Calculated properties

tetragonal RbCl2F (P4/mmm), +0.5% strain applied along the [100] axis; r2SCAN meta-GGA; lowest optical-branch frequency at the BZ center (negative for an imaginary mode): 57.18 cm^-1
tetragonal BiSeO (I4/mmm), -1% strain applied along the [001] axis; r2SCAN meta-GGA; lowest optical-branch frequency at the BZ center (negative for an imaginary mode): 50.42 cm^-1
cubic TaTl3Te4 (I-43m); DFT (PBEsol); lowest optical-branch frequency at the BZ center (negative for an imaginary mode): 21.88 cm^-1; birefringence (ne − no): 0.000
tetragonal Ga2Ca3O6 (I4/mmm); DFT (PBEsol); lowest optical-branch frequency at the BZ center (negative for an imaginary mode): 63.23 cm^-1; average high-frequency dielectric constant: 4.104; zero-frequency electronic refractive index (directional average): 2.026; birefringence (ne − no): -0.060